Computed values

| compound | case | theory | remark | ⁷¹Ga C_Q [MHz] |
|---|---|---|---|---|
| amorphous-phase InGaZnO4 | Ga atom (bonded to 4 O; 3.29 Å from the defect) at interstitial H (charge -1; as H on metal; nearest metals Zn at 1.6 Å, In at 2.1 Å, Zn at 2.8 Å, In at 3.0 Å and Ga at 3.3 Å) | LAK on r2SCAN geometries | such values missed their lab check; a learned potential made the glass; usually not the lowest form at this charge | -19.0 |